First-principles data

We ran r²SCAN on a (10-11)-oriented surface of scandium monotelluride (ScTe) in P6_3/mmc (terminated by a half-occupied layer of Te over Te and Sc) and found that its γ_surf is 0.7 J/m². We ran r²SCAN+U on the (11-1) surface of WSi2O6 in C2/c (ending in O over Si) and found that its γ_surf is 0.9 J/m². When the (10-14) surface of SrInSn in P63/mmc (ending in In over Sn, Sn, In and 4 Sr) is calculated with r²SCAN, the γ_surf is 0.5 J/m². When the (103) surface of LaIr2Ga2 in I4/mmm (ending in Ir over Ga) is calculated with r²SCAN, the γ_surf is 1.4 J/m². When Ir2Nb5Ti(110) in P-4m2 (terminated by a half-occupied layer of TiNb over 2 Nb) is calculated with r²SCAN, the γ_surf is 2.8 J/m². When B33 NiZr(021) (terminated by Ni over Zr) is calculated with r²SCAN, the γ_surf is 2.4 J/m². We ran r²SCAN on cubic scandium sesquioxide(111) in Ia-3 (terminated by 3 O over 3 O and 3 O) and found that its γ_surf is 1.1 J/m². When Ru4Sr7O19(001) in C2/m (terminated by Sr over O) is calculated with r²SCAN, the γ_surf is 0.8 J/m². When delafossite RhCuO2(10-11) (terminated by a half-occupied layer of Cu over O) is calculated with r²SCAN, the γ_surf is 1.7 J/m². We ran r²SCAN+rVV10 on ScSiSe3(0001) in R-3 (terminated by 3 Se over Si) and found that its γ_surf is 0.1 J/m². When Cu2SiTe3(010) in Imm2 (terminated by CuTe over SiTe) is calculated with r²SCAN+rVV10, the γ_surf is 0.5 J/m². We ran r²SCAN on the (001) surface of CsMgCl3·6H2O in C2/c (ending in half a plane of CsCl2 over H) and found that its γ_surf is 0.2 J/m². When Mo3KTe3(10-10) in P6_3/m (terminated by Te over K, Te and Mo) is calculated with r²SCAN+rVV10, the γ_surf is 0.3 J/m². We ran r²SCAN on the (0001) surface of Co3InSnS2 in R-3m (ending in half a plane of In over S) and found that its γ_surf is 0.9 J/m². When Nd2Li2Ge3(100) in Cmcm (terminated by Nd2Li2Ge3 over Nd2Li2Ge3) is calculated with r²SCAN, the γ_surf is 1.3 J/m². We ran r²SCAN+rVV10 on patronite vanadium tetrasulphide(010) (terminated by S over 2 S) and found that its γ_surf is 0.2 J/m². When RbSbBrF3(001) in P-1 (terminated by F over Rb) is calculated with r²SCAN, the γ_surf is 0.2 J/m². We ran r²SCAN+rVV10 on the (0001) surface of CsSmS2 in R-3m (ending in half a plane of Cs over S) and found that its γ_surf is 0.5 J/m². We ran r²SCAN+U on NiNd2BaO5(011) in Immm (terminated by a half-occupied layer of Ba over O) and found that its γ_surf is 1.1 J/m². When PtSe4(100) in P2_1/c (terminated by Se over Se and Pt) is calculated with r²SCAN+rVV10, the γ_surf is 0.2 J/m². When Ti4NiS8(100) in C2/m (terminated by a half-occupied layer of S over a half-occupied layer of Ti, a half-occupied layer of Ti, a half-occupied layer of S and S) is calculated with r²SCAN, the γ_surf is 0.5 J/m². When Pt6Si5(001) in P2_1/m (terminated by Pt over PtSi) is calculated with r²SCAN, the γ_surf is 1.6 J/m². When a (101)-oriented surface of dirubidium manganese tetrachloride (Rb2MnCl4) in I4/mmm (terminated by a half-occupied layer of Cl over Rb) is calculated with r²SCAN+U+rVV10, the γ_surf is 0.3 J/m². We ran r²SCAN on hP12-tungsten diboride(10-10) in P6_3/mmc (terminated by a half-occupied layer of B over W2B3) and found that its γ_surf is 2.9 J/m². When Nb2Li6O7(212) in P-1 (terminated by Li over LiNbO) is calculated with r²SCAN, the γ_surf is 0.9 J/m². When the (112) surface of TmNiGa4 in Cmcm (ending in Ga over Ni) is calculated with r²SCAN, the γ_surf is 1.1 J/m². We ran r²SCAN on m = 8 monophosphate tungsten bronze W4O14P(001) (terminated by O over WO, O, O and W) and found that its γ_surf is 0.7 J/m². When the (100) surface of TaRh2 in Pnma (ending in Rh over Rh and Ta) is calculated with r²SCAN, the γ_surf is 2.6 J/m². We ran r²SCAN on the (100) surface of PtGaTaO6 in P42nm (ending in 3 O over PtGaTa) and found that its γ_surf is 1.6 J/m². When α-ZrBa2F8(001) (terminated by 2 F over F) is calculated with r²SCAN, the γ_surf is 0.6 J/m². When ScTeSe(010) in Cmcm (terminated by Te over ScSe) is calculated with r²SCAN+rVV10, the γ_surf is 0.7 J/m². We ran r²SCAN on GaCu2RuSc4(0001) in R-3m (terminated by a half-occupied layer of Ga over Sc) and found that its γ_surf is 1.7 J/m².